Calculated properties

formula & space group & system & theory & result \\
\hline
FeB-type TiSi & Pnma & (100) surface, 13.1 Å film & r2SCAN+rVV10 & average DOS within approximately ±0.2 eV of the Fermi level 0.472 states/eV per atom \\
Ge2HfSn & R3m & - & PBE & calculated band-gap energy 0.00 eV \\